GGA-PBE run on HgSnCO [R3m], neutral missing carbon atom, 64-atom cell, from the pure elements finished: formation energy = -0.02 eV
GGA-PBE run on Ca2Be4As3P [P1], neutral antisite phosphorus on the arsenic sublattice (site 3 of 3), 50-atom cell, from the pure elements finished: formation energy = -0.32 eV